SrBiO2Cl [P21/m]
functional: DFT (LDA)
orientationally averaged effective hole mass (harmonic average): 1.553 m_0

HfCrRuAl [F-43m]
functional: DFT (r2SCAN)
remark: doubtful: the gap is so narrow that the bands may be inverted
orientationally averaged effective hole mass (harmonic average): 0.134 m_0

Cu2GeO3 [Cc]
functional: DFT (r2SCAN)
orientationally averaged effective hole mass (harmonic average): 3.553 m_0

Mg2MnI6 [P-31m]
functional: SCAN+rVV10
remark: doubtful
orientationally averaged effective hole mass (harmonic average): 1.107 m_0

Ag2TlAsS4 [I222]
functional: WC
orientationally averaged effective hole mass (harmonic average): 0.441 m_0

Cs2Rb2TeSSe4 [Cm]
functional: DFT-PBEsol
orientationally averaged effective hole mass (harmonic average): 1.640 m_0
Rb4TeSSe4–Cs4TeSSe4 mixing energy (Cm endmembers as reference): 4.199 meV/atom

ordered Ba0.5Sr0.5Sn2O3 [Amm2]
functional: AM05
orientationally averaged effective hole mass (harmonic average): 0.269 m_0

Cd5ZnS2Se4 [P31m]
functional: DFT (r2SCAN)
orientationally averaged effective hole mass (harmonic average): 0.323 m_0

BiSb5Se9 [P31m]
functional: r2SCAN+D3(BJ)
orientationally averaged effective hole mass (harmonic average): 0.347 m_0
Bi2Se3–Sb2Se3 mixing energy (P-3m1 endmembers as reference): -0.535 meV/atom

Hf3S2Se2Te2 [C2]
functional: mBEEF
orientationally averaged effective hole mass (harmonic average): 0.288 m_0

Al2S2Se [I41md]
functional: WC
orientationally averaged effective hole mass (harmonic average): 1.849 m_0

VTeI [P21/m]
functional: rev-vdW-DF2
remark: doubtful
orientationally averaged effective hole mass (harmonic average): 1.343 m_0

Zn2YIn3Ge2N8 [C2]
functional: DFT-PBEsol
orientationally averaged effective hole mass (harmonic average): 0.363 m_0
median of the optical transition energies: 5.495 eV
ZnY2GeN4–ZnIn2GeN4 mixing energy (I-42m endmembers as reference): -4.96 meV/atom

KInP [P-1]
functional: r2SCAN+D3(BJ)
orientationally averaged effective hole mass (harmonic average): 1.006 m_0

CrPO5 [P4/n]
functional: HISS
remark: doubtful
orientationally averaged effective hole mass (harmonic average): 3.348 m_0

Mg4SnTeSe4 [Cm]
functional: DFT (r2SCAN)
remark: doubtful
orientationally averaged effective hole mass (harmonic average): 1.136 m_0

NaMg2InSe4 [I-42m]
functional: DFT (r2SCAN)
remark: doubtful
orientationally averaged effective hole mass (harmonic average): 0.647 m_0

ilmenite-type CuVO3 [R-3]
functional: DFT-PBEsol
remark: doubtful
orientationally averaged effective hole mass (harmonic average): 2.373 m_0

Tl2MnBr6 [Fm-3m]
functional: DFT (LDA)
remark: doubtful
orientationally averaged effective hole mass (harmonic average): 0.907 m_0

GaAlSeS [P3m1]
functional: PBEsol+D3
orientationally averaged effective hole mass (harmonic average): 0.534 m_0

Hf2ZrSnS8 [C2/m]
functional: r2SCAN+rVV10
remark: doubtful: the gap is so narrow that the bands may be inverted
orientationally averaged effective hole mass (harmonic average): 0.822 m_0

Ag2AuVSe4 [P-42m]
functional: hybrid DFT (HSE06)
orientationally averaged effective hole mass (harmonic average): 0.542 m_0

La6BiSbO6 [Cm]
functional: DFT (r2SCAN)
remark: doubtful
orientationally averaged effective hole mass (harmonic average): 0.351 m_0

Ca2CdO3 [Immm]
functional: DFT (LDA)
remark: doubtful
orientationally averaged effective hole mass (harmonic average): 1.117 m_0

CsRbPdH4 [I-4m2]
functional: AM05
orientationally averaged effective hole mass (harmonic average): 6.924 m_0
GH: 5.22 GPa
Young's modulus (Voigt–Reuss–Hill average): 13.62 GPa
ω_max(Γ) of the simulation cell: 1856 cm^-1
Rb2PdH4–Cs2PdH4 mixing energy (I4/mmm endmembers as reference): 5.306 meV/atom
Poisson's ratio from the Hill-averaged bulk and shear moduli: 0.305

CaTlI3 [P21/m], sheet, 2 layers
functional: vdW-DF-cx
orientationally averaged effective hole mass (harmonic average): 1.253 m_0

ordered KI0.75Cl0.25 [Pm-3m]
functional: LAK
orientationally averaged effective hole mass (harmonic average): 1.107 m_0
KCl–KI mixing energy (Fm-3m endmembers as reference): 43.74 meV/atom

Sr5N2SeS [Cm]
functional: DFT-PBEsol
orientationally averaged effective hole mass (harmonic average): 1.810 m_0
GH: 24.02 GPa
Young's modulus (Voigt–Reuss–Hill average): 62.06 GPa
ω_max(Γ) of the simulation cell: 371.4 cm^-1
Sr5N2S2–Sr5N2Se2 mixing energy (C2/m endmembers as reference): 2.064 meV/atom
Poisson's ratio from the Hill-averaged bulk and shear moduli: 0.292

ordered Mg0.5Hg0.5Te [Pmn21]
functional: LMBJ
orientationally averaged effective hole mass (harmonic average): 0.488 m_0

ordered Ta0.5Nb1.5O5 [Pm]
functional: DFT (r2SCAN)
remark: doubtful
orientationally averaged effective hole mass (harmonic average): 4.449 m_0

Sn3SiO8 [P3]
functional: DFT (r2SCAN)
remark: doubtful
orientationally averaged effective hole mass (harmonic average): 4.333 m_0

ordered Mg0.5Cd0.25Zn0.25O [P3m1]
functional: SOGGA
orientationally averaged effective hole mass (harmonic average): 0.868 m_0